Simulation summary

r²SCAN run on Lu2Co15Cu2 (R-3m) finished: maximum local magnetic moment = 1.90 Bohr magnetons, μ0M = 1.24 T, absolute DOS spin polarization at EF = 54 %, energy change from FM to the most stable non-FM ordering = 152 meV per magnetic atom
PBE0 run on LiPbLuF6 (P-6) finished: computed energy gap = 6.29 eV
r²SCAN run on TiMnBe4 (F-43m) finished: cell volume per atom = 9.8 Å^3/atom
r²SCAN run on As5La3Zr (#193) finished: net magnetic moment μ = 0.00 μB per atom